NbSi₂Ti (No. 65)
functional: PET-OMAD-S (machine-learned potential)
cell volume per atom: 15.0 Å3/atom